When orthorhombic KGeO$_{2}$H (Cmcm) is calculated with HSE06 hybrid DFT, the calculated E$_{g}$ (direct) is 5.001 eV.
When cubic Cu$_{3}$Ni (Pm-3m) (on the lattice of PtCu3) is calculated with r2SCAN meta-GGA, the magnetization M is 0.00 μB per atom.